Computed values

Rh2HfIn (I4/mmm) by r2SCAN => Rh 4d partial density of states at the Fermi level per eV per Rh atom 0.24, Hf 5d partial density of states at the Fermi level per eV per Hf atom 0.32, In 5s partial density of states at the Fermi level per eV per In atom 0.014, In 5p partial density of states at the Fermi level per eV per In atom 0.22